Simulation summary

[GGA-PBEsol] LaCo2Ga5 (Immm, orthorhombic), (100) face, 9.9-Å-thick slab: work function = 4.29 eV
[HSE] Mg2LaPt2 (P4/mmm, tetragonal), neutral antisite Pt on the La sublattice, 30-atom simulation cell, with respect to the elemental phases (remark: doubtful: it includes the strain energy of another functional's geometry): formation energy = 2.59 eV
[MACE-MPA-0 (machine-learned potential)] V3B2 (P4/mbm, tetragonal), vanadium-site Er (12-fold site), 1/18 substitution: substitution energy = 2.86 eV
[AM05] CoPtF6 (P-31c, trigonal): ΔHf = -1.47 eV per atom
[PET-OMAD-S+D3(BJ) (machine-learned potential)] Sb2STe2 (P2/m, monoclinic), freestanding sheet, 3 monolayers: cleaving energy = 0.72 J/m²
[LDA] YAl3O6 (C2/c), (100) surface, 9.6 Å film (remark: doubtful: it includes the strain energy of another functional's geometry): specific surface energy = 2.17 J/m²
[HSE] Zr3PtNiAuZn3 (P3, trigonal): DOS within ~0.4 eV of EF = 0.476 states/eV per atom
[GGA-PBEsol] Fe2Co3 (R-3m), (10-11) surface, 8.5 Å film (remark: not the ground state): calculated energy band gap = 0.00 eV